CsMnBr3 (P63/mmc)
functional: r²SCAN
remark: not the ground state
net moment: 1.00 μB per atom